First-principles data

At the LDA level, a sheet of TaWMo3S10 in Cm (2 layers) shows a vacuum work function of 6.1 eV.